Simulation summary

1. Ga1 Pt1 Zn1 [P4/nmm]: DFT-r2SCAN number of 4p electrons per gallium atom in filled states 2.1, mean energy of the filled gallium 4p states measured from the Fermi level -4.16 eV